Within RPBE-D3//r2SCAN+rVV10, AlCl3 adsorption on the bare tetragonal-phase SrTiO3(001) slab, TiO2 termination (non-dissociative adsorption, θ = 0.83 nm⁻²) (remark: not checked against measurements; partly dissociated, with a bond stretched by over 18%; the real surface's reconstruction is left out; counts from the monomer, though the vapour can be largely dimers) is found to have an adsorbate binding energy Eb (more negative = stronger binding) of -3.31 eV.

C2H4 precursor or reactant on an unpassivated α-Al2O3(0001) surface (non-dissociative adsorption, θ = 0.73 nm⁻²) was studied in r2SCAN+rVV10, where its adsorbate binding energy Eb (more negative = stronger binding) equals -0.91 eV.

B2H6 adsorbed on bare monoclinic HfO2(-111) (coverage 0.76 per nm², intact) was studied in RPBE-D3//r2SCAN+rVV10 (remark: not checked against measurements; at best metastable, as a reacted form is lower in r2SCAN+rVV10), where its adsorbate binding energy Eb (more negative = stronger binding) equals -0.49 eV.

Within r2SCAN+rVV10, trifluoroacetylacetone (enol) adsorbed on bare RuAl(110) (coverage 1.00 per nm², intact) (remark: this method missed its lab check) is found to have an adsorbate binding energy Eb (more negative = stronger binding) of -2.12 eV.

Zr(NMe2)4 adsorbed on Si(100)-(2×1), with one H on each dimer atom (non-dissociative adsorption, θ = 0.85 nm⁻²) was studied in r2SCAN+rVV10 (remark: not checked against measurements), where its adsorbate binding energy Eb (more negative = stronger binding) equals -0.67 eV.

SiF2 on the Si-terminated (111) surface of CoSi2 was studied in r2SCAN+rVV10//rev-vdW-DF2 (remark: the same calculation in rev-vdW-DF2 missed its lab check), where its adsorption energy ΔE_ads (exothermic negative) equals -2.57 eV and its formation energy relative to HF(g), SiH4(g) and H2(g) equals -3.43 eV.

Within optB88-vdW//rev-vdW-DF2, Si2H6 on Si-terminated tetragonal MoSi2(112) at an initial Si adatom coverage of 16.9 × 10¹⁴ cm⁻² (1.24 nm² surface supercell) (remark: the same calculation in rev-vdW-DF2 missed its lab check on clean surfaces; the surface itself rearranges; the layer rearranges into a lower form than its reference; the layer has a lower arrangement that the search missed) is found to have an adsorption energy ΔE_ads (exothermic negative) of -0.53 eV and an adsorption energy relative to that on the clean surface (positive = destabilized) of -0.06 eV.

NF3 adsorbed on β-Si3N4(0001) with 6.0 NH2 and 6.0 NH per nm² (coverage 0.67 per nm², intact) was studied in r2SCAN+rVV10 (remark: not checked against measurements), where its adsorbate binding energy Eb (more negative = stronger binding) equals -0.31 eV.